* YAgSSe (Cmm2), +0.75% uniaxial strain along [010]: PBEsol atomic volume 22.2 Å^3/atom
* ordered Hf₀.₇₅Ti₀.₂₅RhAs (P4̄3m, no. 215): r2SCAN+rVV10 atomic volume 17.8 Å^3/atom